DFT results

tetragonal Zr4CoPd (101) surface (P4/mcc), film 6.2 angstroms in thickness by HSE06 hybrid DFT → workfunction 3.53 eV